First-principles data

| Compound | Space group | Case | Functional | Number of H atoms inserted per formula unit |
|---|---|---|---|---|
| AsPd3 | I-4, tetragonal | element: H | the filling of voids (a learned potential's choice of filling) | 0.25 |